First-principles data

cubic ordered Cs0.5Li0.5TaO3 [Fm-3m, No. 225] | PBEsol | G_H: 121.6 GPa | Hill Young's modulus E_H: 303.5 GPa